r²SCAN run on ZnRh2Ni4 in #12 finished: site moments (Rh) = 0.72 μB, site moments (Zn) = -0.03 μB
r²SCAN+rVV10 run on PaIn2BaBr8 in #10 finished: site moments (Pa) = 0.97 μB